First-principles data

Li4Sc3US8 (R-3m) was studied in DFT (r2SCAN), where its on-site magnetic moment m_Sc equals 0.09 μ_B and its on-site magnetic moment m_U equals 2.25 μ_B. Within DFT (r2SCAN), Ni8Al2P (Immm) is found to have an average net Bader charge per Ni atom of -0.47 e, an average net Bader charge per Al atom of 2.00 e and an average net Bader charge per P atom of -0.27 e. Mg4Pd3Ag (R-3m) was studied in DFT (r2SCAN), where its calculated bandgap equals 0.0 eV. Within DFT (r2SCAN), La8RuAl2 (C2/m) is found to have a nearest-neighbour bond length d(La–Ru) of 2.72 Å, a shortest La–La bond length of 3.10 Å and a nearest-neighbour bond length d(La–Al) of 3.33 Å.